DFT results

monoclinic Au₇Cu₃ (No. 5), (100) plane strained biaxially by -1.5% by GGA-PBE → average volume per atom 16.6 Å3/atom
hexagonal ScTlS₂ (No. 194), [0001]–[11̄00] shear strain: +5.4% by optB88-vdW → directionally averaged hole effective mass (harmonic mean) 0.341 m0, E(ε) − E(0) 5.670 meV per atom, shearing stress 1.397 GPa
trigonal MnSnNP (No. 156) by GGA-PBEsol → magnetic moment 0.47 μ_B/atom
orthorhombic InGa₃P₂As₂ (No. 25), (001) plane strained biaxially by +1% by GW (G0W0 from PBEsol) → calculated minimum direct band gap 1.231 eV